1. GaAlSb2 in P-4m2, Zn on Al's site, an ordered alloy: HSE06 (remark: not checked against measurements) highest stable charge q 0.00 e, lowest thermodynamically stable charge state -1 e
2. OH⁻-mediated Si–O bond scission in the SiO2 model cluster Si(OSiH3)(OH)2-OSiH3 in water, with 2 extra explicit water molecules and 1 M etchant, via an associative route: DLPNO-CCSD(T)/CBS//B3LYP-D4 plus ωB97M-V/SMD solvation (remark: this method missed its lab check) effective activation Gibbs energy at 25 °C (maximum rise above the lowest preceding minimum, reactants included) 58.1 kJ/mol, log10 of the per-bond transition state theory rate in s⁻¹ at 25 °C in 1 M etchant 2.6